DFT (r2SCAN) run on reduced-density amorphous InGaZnO4 (ρ = 5.24 g cm⁻³), O atom (bonded to 3 In and 1 Ga; 3.30 Å from the defect) at an O vacancy (charge 0; the missing O was bonded to 2 Ga and 1 Zn; nearest metals Zn at 1.5 Å, Ga at 1.5 Å, Ga at 2.6 Å, In at 3.3 Å and In at 3.8 Å) (remark: such values missed their lab check; a learned potential made the glass; includes a lasting rearrangement of the glass) finished: ¹⁷O NMR quadrupolar coupling parameter C_Q = 1.20 MHz, electric field gradient asymmetry parameter = 0.58
ωB97M-V//ωB97X-D3(BJ) run on gaseous BrF4, name: bromine tetrafluoride finished: F 2p character of the vertically ionized orbital = 57 %, Br 4p character of the vertically ionized orbital = 34 %, Br 4s character of the vertically ionized orbital = 7 %, r.m.s. radius of the orbital that loses an electron on vertical ionisation = 1.6 Å
ωB97M-V//ωB97X-D3(BJ) run on gaseous Bi(SH), name: (sulfanyl)bismuth finished: Bi 6p contribution to the orbital occupied by the extra electron at the optimized anion geometry = 97 %, RMS radius of the excess-electron orbital in the relaxed anion = 2.0 Å
rev-vdW-DF2 run on the reaction cyclo[CH2CHCHCHCHCH]* → C6H6* + H* on Si-terminated Mo3Si(110) finished: TS C···H distance (bond cleavage) = 1.54 Å, modulus of the imaginary harmonic frequency of the transition structure on a rigid slab = 809 1/cm, q_ads(TS), net Bader charge = -0.22 e, zero-point energy contribution to the forward activation barrier = -0.14 eV
DFT (PBEsol) run on zincite (ZnO), Mn_i migration, path: the lowest for long-range travel, charge +2 (remark: not checked against measurements) finished: Em = 0.49 eV
one-shot HSE06 on r2SCAN+rVV10 orbitals and geometries run on a free-standing (111) film of 5 cation layers cut from cubic (Fm-3m) HfO2, at -1.5% biaxial strain, bare, held to its symmetry (remark: this method missed its lab check; keeps its phase only while its symmetry is held; the k-mesh can miss a band edge) finished: IP (bulk VBM, average of both sides) = 8.03 eV
harmonic transition-state theory on r2SCAN+rVV10//rev-vdW-DF2 run on *Ti(C6H6)2 → *Ti(C6H6) + *C6H6 on the Si-terminated (111) facet of C54-TiSi2 (remark: the same calculation in rev-vdW-DF2 missed its lab check on barriers; the saddle is mainly another motion than the bond's breaking) finished: log₁₀ of the forward rate constant kf (s⁻¹) at 200 °C = 6.4, log₁₀ of the forward rate constant kf (s⁻¹) at 300 °C = 7.6, log₁₀ of the forward rate constant kf (s⁻¹) at 400 °C = 8.5, 300 °C reverse rate constant per site at unit coverages, log10(k/s⁻¹) = -6.2, log10 of the probability of reaction per surface impingement from the gas at 300 °C = -0.5
DFT (PBEsol) run on hydroxylated bixbyite In2O3(111), with 3.4 bridging OH per nm², band of the O-H stretch of OH bonded to three In (3 modes per cell) at the reacting site before the step O-H* + HfCl4 → O-HfCl3* + HCl, 1.8 nm² cell (remark: not checked against measurements) finished: IR intensity per cell with the field normal to the surface = 51 km/mol
DFT (r2SCAN) run on SiGe (F-43m) with Ga on 1.56% of the Si sites (3.7×10²⁰ cm⁻³), ordered alloy, periodic array of neutral dopants, at the undoped r2SCAN lattice (remark: not checked against measurements) finished: change in the Fermi level's distance below the VBM on including SOC (rigid bands of the undoped host holding as many holes) = 0.053 eV
r2SCAN with HSE06 band edges + a hydrogenic model with r2SCAN's band mass run on diamond-cubic Ge, substitutional antimony (Sb_Ge) (remark: an unsure finite-size correction; spin-orbit coupling matters here, and is left out; too shallow, from the light mass at Γ; this method missed its lab check) finished: (+/0) defect level above the top of the valence band = 0.76 eV, (+/0) defect level below the bottom of the conduction band = 0.00 eV [measured: Ge (Fd-3m): defect level below the conduction band 0.0097 eV (for Sb, 300 K, donor); Ge (diamond, Fd-3m): defect level below the conduction band 0.01 eV (for Sb, shallow donor)]
DFT (r2SCAN) run on amorphous Ga2O3, O atom (bonded to 3 Ga; 2.81 Å from the defect) at an O vacancy (charge 0; the missing O was bonded to 3 Ga; nearest metals Ga at 1.6 Å, Ga at 1.6 Å, Ga at 3.0 Å, Ga at 3.1 Å and Ga at 3.8 Å) (remark: not checked against measurements; a learned potential made the glass; with the core hole its sign may differ) finished: initial-state O 1s core-level shift (CLS) from the mean O binding energy in the defect-free film = -0.01 eV, initial-state O 1s core-level binding energy shift relative to the same atom in the defect-free structure = -0.10 eV
rev-vdW-DF2 run on C [#194], graphite-like structure, [2-1-10] tensile loading, zero lateral and shear stresses (remark: not checked against measurements) finished: critical engineering strain εc at peak tensile stress = 30 %
HSE06 (partly with r2SCAN force constants) + T-matrix and Boltzmann transport run on zinc-blende GeSi [F-43m], Ta on Si's site, ordered model, charge +1, Ta relaxed off the site, like an interstitial beside a vacancy, no free-carrier scattering, 1e20 defects/cm³ (remark: the same calculation in r2SCAN missed its lab check on dopants that give free carriers; from a small supercell, whose images affect the defect strongly; the real, disordered material conducts heat much less well) finished: lattice contribution to thermal conductivity at 300 K including boundary scattering with Lb = 20 nm = 5.70 W m-1 K-1, lattice contribution to thermal conductivity at 300 K including boundary scattering with Lb = 100 nm = 9.15 W m-1 K-1, lattice contribution to thermal conductivity at 300 K including boundary scattering with Lb = 1000 nm = 14.6 W m-1 K-1
r2SCAN-D4//ωB97X-D3(BJ) run on removal of one oxygen atom from an isolated IrO3 molecule to leave IrO2 (remark: not checked against measurements) finished: BDE at 0 K = 5.06 eV
PBE0-D3(BJ) on r2SCAN+rVV10 geometries run on amorphous SiBCN containing 8 atomic percent hydrogen (modeled as Si28B24N54C8H10), reaction B-N + H2 → B-H + H-N of one molecule with one B-N bond, at one 1.4 Å bond picked as typical, with the attacked B bonded to 2 N and 1 C, and the leaving N to 1 H, 1 B and 1 Si at angles of 120° and 123° to the bond (remark: the glass is a bond-switching model; this glass's gap and easiest reactions may be those of defects; the attacked bond doesn't fully break) finished: computed E_LUMO − E_HOMO at Γ for the TS cell = 4.08 eV, computed zone-centre energy gap of the cell at the product geometry = 4.07 eV
LDA on r2SCAN+rVV10 geometries run on antipolar Pbca Hf0.5Zr0.5O2 (100) slab in vacuum (6 cation layers), (hkl) in the 10.0 × 5.2 × 5.1 Å cell setting, Hf/Zr ordered in alternate planes, in-plane εxx = εyy = -3%, no adsorbates (remark: not checked against measurements; it may have no barrier to the lower form; only metastable) finished: surface formation energy (mean of both faces, relative to the equally strained crystal) = 2.25 J/m2, energy relative to the unstrained bulk monoclinic (P21/c) phase = 645.5 meV per cation, unsigned vacuum potential jump ΔV_vac between opposite faces = 0.02 eV